Simulation summary

formula, system, functional, remark, result
dual cation-doped m-Hf0.5Zr0.5O2 (P21/c) with Al on 12.5% and Ge on 6.25% of cation sites and charge-compensating vacancies on 3.12% of O sites, "fully relaxed, single Hf13Zr13Al4Ge2O62 SQS", r2SCAN+rVV10, -, mean static permittivity (at fixed strain) 19.0; lowest principal static permittivity (at fixed strain) 16.8; middle principal static permittivity (at fixed strain) 18.9; highest principal static permittivity (at fixed strain) 21.3
tetragonal (P42/nmc) ZrO2 with Gd on 6.25% of the cation sites and compensating vacancies on 1.56% of the O sites, "clamped to the polar phase's (001) plane at -1% biaxial strain, in its own lowest orientation, one quasi-random Zr30Gd2O63 cell", r2SCAN+rVV10, this method missed its lab check, "mean static permittivity (at fixed strain) 39.7; static permittivity normal to the film (at fixed strain, with its fourfold axis in the film's plane) 50.9; lowest principal static permittivity (at fixed strain) 20.7; middle principal static permittivity (at fixed strain) 45.3; highest principal static permittivity (at fixed strain) 53.1"
dual cation-doped m-HfO2 (P21/c) with La on 6.25% and Al on 6.25% of cation sites and charge-compensating vacancies on 3.12% of O sites, "fully relaxed, single Hf28La2Al2O62 SQS", GGA-PBEsol, linear only in small fields, mean static permittivity (at fixed strain) 20.3; lowest principal static permittivity (at fixed strain) 17.6; middle principal static permittivity (at fixed strain) 19.9; highest principal static permittivity (at fixed strain) 23.4
3.12 cat.% Sn-doped tetragonal ZrO2 (P42/nmc) with 1.56% uncompensated O vacancies per O site, "fully relaxed, single Zr31SnO63 SQS", GGA-PBEsol, the same calculation in r2SCAN+rVV10 missed its lab check, mean static permittivity (at fixed strain) 50.4; lowest principal static permittivity (at fixed strain) 20.6; middle principal static permittivity (at fixed strain) 64.8; highest principal static permittivity (at fixed strain) 65.7
polar orthorhombic (Pca21) HfO2 with Sr on 6.25% of the cation sites and compensating vacancies on 3.12% of the O sites, "(111) film at 0% biaxial strain, one quasi-random Hf30Sr2O62 cell", GGA-PBEsol, not checked against measurements, mean static permittivity (at fixed strain) 22.5; static permittivity normal to the film (at fixed strain) 23.4; mean optical permittivity 5.02; static permittivity along the long axis a (at fixed strain) 20.7; static permittivity along b (at fixed strain) 23.3; static permittivity along the polar axis c (at fixed strain) 23.5
anatase TiO2 with 3 Ti replaced by Sn in a supercell of 8 formula units, "single quasirandom P2 supercell at zero stress, a ≤ b along the ideal anatase axes, single-domain state at 0 K with strain held fixed", LDA, the same calculation in r2SCAN+rVV10 missed its lab check, mean static permittivity 29.6; static permittivity along a 35.8; static permittivity along b 35.8; static permittivity along c 17.1
"tetragonal (P42/nmc) HfO2 co-doped with Gd on 3.12% and Sc on 3.12% of the cation sites, with compensating vacancies on 1.56% of the O sites", "fully relaxed, single Hf30GdScO63 SQS", r²SCAN, "the same calculation in r2SCAN+rVV10 missed its lab check; the tetragonal cell is distorted, and is tetragonal only on average", mean static permittivity (at fixed strain) 34.0; lowest principal static permittivity (at fixed strain) 19.1; middle principal static permittivity (at fixed strain) 35.8; highest principal static permittivity (at fixed strain) 47.1
polar orthorhombic (Pca21) HfO2 with Gd on 6.25% of the cation sites and compensating vacancies on 1.56% of the O sites, "(001) film at -2% biaxial strain, one quasi-random Hf30Gd2O63 cell", GGA-PBEsol, not checked against measurements, mean static permittivity (at fixed strain) 21.2; static permittivity normal to the film (at fixed strain) 22.7; mean optical permittivity 5.10; static permittivity along the long axis a (at fixed strain) 18.6; static permittivity along b (at fixed strain) 22.2; static permittivity along the polar axis c (at fixed strain) 22.7
P21/c Hf0.5Zr0.5O2 with 6.25% of the cations replaced by Ti, "on a (111) polar-phase template at +3% epitaxial strain, in its own energetically favored orientation, one Hf15Zr15Ti2O64 quasirandom configuration", GGA-PBEsol, not checked against measurements, "mean static permittivity (at fixed strain) 22.5; static permittivity normal to the film (at fixed strain, with its long axis at about 55° to the film's normal, its twofold axis at about 55° to the film's normal and the normal within its obtuse angle) 22.7; mean optical permittivity 5.41; lowest principal static permittivity (at fixed strain) 17.4; middle principal static permittivity (at fixed strain) 23.8; highest principal static permittivity (at fixed strain) 26.2"
perovskite SrTiO3 with 4 Ba for Sr in 8 formula units, "one quasi-random cell, (001) film clamped to the lattice of LaNiO3, space group P42mc, pseudocubic axes a ≤ b, single domain at 0 K and fixed strain", r2SCAN+rVV10 with PBEsol's Born charges and ε∞, "this method missed its lab check; functionals give different forms of the perovskite cell; for one orientation of the dopants; the cell is polar, so this may be a frozen ferroelectric's response; omits the quantum motion that keeps real SrTiO3 non-polar", mean static permittivity 37.6; static permittivity normal to the film 19.2; static permittivity along a 46.8; static permittivity along b 46.8; static permittivity along c 19.2
HfO2 (polar orthorhombic Pca2₁) doped with Al on 12.5% of the cation sublattice and charge-balanced by vacancies on 3.12% of O sites, "fully relaxed, single Hf28Al4O62 SQS", LDA, a more distorted form of the stress-free polar phase is lower, mean static permittivity (at fixed strain) 22.6; static permittivity along the long axis a (at fixed strain) 18.6; static permittivity along b (at fixed strain) 23.6; static permittivity along the polar axis c (at fixed strain) 25.6
RP-structured Sr2TiO4, "(001) film at -3% biaxial strain, space group Cmce, the ideal Ruddlesden-Popper cell's axes a ≤ b, single domain at 0 K and fixed strain", GGA-PBEsol, the same calculation in r2SCAN+rVV10 missed its lab check, mean static permittivity 38.5; static permittivity normal to the film 24.3; static permittivity along a 45.5; static permittivity along b 45.5; static permittivity along c 24.3
tetragonal (P42/nmc) ZrO2 with Y on 9.38% of the cation sites and V on 9.38% of the cation sites, "stress-free, one quasi-random Zr26Y3V3O64 cell", HSE06, the same calculation in r2SCAN+rVV10 missed its lab check, mean static permittivity (at fixed strain) 37.3; lowest principal static permittivity (at fixed strain) 25.0; middle principal static permittivity (at fixed strain) 38.3; highest principal static permittivity (at fixed strain) 48.6
t-HfO2:Y (P42/nmc) with 6.25% Y on the cation sublattice and 1.56% charge-compensating V_O on the O sublattice, "fully relaxed, single Hf30Y2O63 SQS", GGA-PBEsol, the same calculation in r2SCAN+rVV10 missed its lab check; linear only in small fields; functionals disagree widely, mean static permittivity (at fixed strain) 59.4; lowest principal static permittivity (at fixed strain) 21.4; middle principal static permittivity (at fixed strain) 77.0; highest principal static permittivity (at fixed strain) 79.6
t-Hf0.5Zr0.5O2:Al (P42/nmc) with 6.25% Al on the cation sublattice and 1.56% charge-compensating V_O on the O sublattice, "on a (111) polar-phase template at -3% epitaxial strain, in its own energetically favored orientation, one Hf15Zr15Al2O63 quasirandom configuration", r2SCAN+rVV10, "this method missed its lab check; the tetragonal cell is distorted, and is tetragonal only on average; functionals disagree widely", "mean static permittivity (at fixed strain) 25.5; static permittivity normal to the film (at fixed strain, with its fourfold axis at about 55° to the film's normal) 23.1; lowest principal static permittivity (at fixed strain) 17.2; middle principal static permittivity (at fixed strain) 27.6; highest principal static permittivity (at fixed strain) 31.6"
RP-structured Sr3Hf2O7, "(001) film at 0% biaxial strain, space group Cmc21, the ideal Ruddlesden-Popper cell's axes a ≤ b, single domain at 0 K and fixed strain", LDA, not checked against measurements, mean static permittivity 23.2; static permittivity normal to the film 17.0; static permittivity along a 26.4; static permittivity along b 26.4; static permittivity along c 17.0
ZrO2 (polar orthorhombic Pca2₁) doped with Ga on 6.25% of the cation sublattice and charge-balanced by vacancies on 1.56% of O sites, "(001) film, 0% epitaxial strain, one Zr30Ga2O63 SQS supercell", LDA, not checked against measurements, mean static permittivity (at fixed strain) 28.3; static permittivity normal to the film (at fixed strain) 35.9; mean optical permittivity 5.42; static permittivity along the long axis a (at fixed strain) 21.4; static permittivity along b (at fixed strain) 27.7; static permittivity along the polar axis c (at fixed strain) 35.9
"P21/c Hf0.5Zr0.5O2 with 9.38% of the cations replaced by Zn, charge-balanced by O vacancies at 4.69% site concentration", "fully relaxed, single Zr15Hf14Zn3O61 SQS", HSE06, -, mean static permittivity (at fixed strain) 18.1; lowest principal static permittivity (at fixed strain) 15.9; middle principal static permittivity (at fixed strain) 19.0; highest principal static permittivity (at fixed strain) 19.3
cation-codoped polar orthorhombic ZrO2 containing La (12.5% of cation sites) and Ta (12.5% of cation sites), "fully relaxed, single Zr24La4Ta4O64 SQS", GGA-PBEsol, the polar phase is strongly distorted, mean static permittivity (at fixed strain) 39.4; static permittivity along the long axis a (at fixed strain) 24.6; static permittivity along b (at fixed strain) 39.0; static permittivity along the polar axis c (at fixed strain) 54.7
a (110) superlattice of rutile TiO2 and GeO2, "2 and 2 cation planes in turn, stress-free, space group Pmma, the ideal rutile cell's axes a ≤ b, single domain at 0 K and fixed strain", LDA, the same calculation in r2SCAN+rVV10 missed its lab check; the soft mode is very sensitive to the pseudopotentials; undoped rutile TiO2 comes out much too soft, mean static permittivity 70.0; static permittivity normal to the layers 26.5; static permittivity along a 36.5; static permittivity along b 36.5; static permittivity along c 137
"polar orthorhombic Hf0.5Zr0.5O2 whose cation sites are 6.25% La and 6.25% Al, with 3.12% of the O sites vacant to compensate", "fully relaxed, single Hf14Zr14La2Al2O62 SQS", GGA-PBEsol, the polar phase is strongly distorted, mean static permittivity (at fixed strain) 30.1; static permittivity along the long axis a (at fixed strain) 21.8; static permittivity along b (at fixed strain) 28.6; static permittivity along the polar axis c (at fixed strain) 39.9
"SrTiO3 (perovskite, 4 f.u. cell, 1 Ba in place of Sr)", "(110) film at 0% biaxial strain, space group Pm, pseudocubic axes a ≤ b, single domain at 0 K and fixed strain", r2SCAN+rVV10 with PBEsol's Born charges and ε∞, "this method missed its lab check; functionals disagree over twofold along one direction; for one orientation of the dopants; the cell is polar, so this may be a frozen ferroelectric's response; omits the quantum motion that keeps real SrTiO3 non-polar", mean static permittivity 200; static permittivity normal to the film 145; static permittivity along a 189; static permittivity along b 189; static permittivity along c 223
"P21/c Hf0.5Zr0.5O2 with 3.12% of the cations replaced by Ca, charge-balanced by O vacancies at 1.56% site concentration", "on a (001) polar-phase template at +3% epitaxial strain, in its own energetically favored orientation, one Zr16Hf15CaO63 quasirandom configuration", GGA-PBEsol, not checked against measurements, "mean static permittivity (at fixed strain) 19.7; static permittivity normal to the film (at fixed strain, with its long axis in the film's plane and its twofold axis in the film's plane) 21.5; mean optical permittivity 5.04; lowest principal static permittivity (at fixed strain) 16.8; middle principal static permittivity (at fixed strain) 20.6; highest principal static permittivity (at fixed strain) 21.6"
HfO2 (polar orthorhombic Pca2₁) doped with Ca on 3.12% of the cation sublattice and charge-balanced by vacancies on 1.56% of O sites, "(001) film, -3% epitaxial strain, one Hf31CaO63 SQS supercell", LDA, not checked against measurements, mean static permittivity (at fixed strain) 19.6; static permittivity normal to the film (at fixed strain) 21.1; mean optical permittivity 5.13; static permittivity along the long axis a (at fixed strain) 17.3; static permittivity along b (at fixed strain) 20.3; static permittivity along the polar axis c (at fixed strain) 21.1